NbHfSr2O6 (space group P4/mmm) / HSE06 / max. abs. magnetic moment per Nb atom (within atomic spheres) 0.27 μ_B